DFT results

We ran r2SCAN on r2SCAN+rVV10 geometries on a surface Hf atom (bonded to 6 O; 0.9 Å below the adsorbate-free surface's top heavy atom) beside reacted iPrOH (split into C3H7O (on Hf) and H (on O)) on bare (001) surface of monoclinic HfO2 (coverage 0.95 per nm²) (remark: the surface is metastable, as it has a lower form; other products may be lower) and found that its Bader charge of Hf (ground state) is 2.65 e and its Bader charge of Hf (with the core hole, counting its charge) is 2.79 e.